Simulation summary

HSE predicts that a zinc vacancy in wurtzite ZnO (charge -1, spin 1/2, about Cs symmetry, nucleus: Zn with 4 O at 1.94 to 2.00 Å, 2.0 Å from the atom with the most spin, mean of 2 alike) has a quadrupole coupling eQVzz/h of ⁶⁷Zn of 17.1 MHz, a field-gradient asymmetry η of 0.48, a net spin on the atom (in its Voronoi cell) of 0.005 electrons, a net s spin on the atom (in its PAW sphere) of -0.005 electrons, a net p spin on the atom (in its PAW sphere) of -0.006 electrons and a net d spin on the atom (in its PAW sphere) of 0.015 electrons.